| Formula | Symmetry | System | Method | Result |
|---|---|---|---|---|
| hexagonal PoTi | #194 | (10-10) surface plane, 9.7 Å thick layer | HSE06 | density of states within about 0.2 eV of the Fermi level 0.506 states/eV per atom |
| orthorhombic Al5Cr3V | #44 | - | PBEsol+DMFT | largest lasting moment of a d shell in the paramagnet 0.873 μB; largest instantaneous moment of a d shell 2.210 μB; mass enhancement of the quasiparticles 1.783 |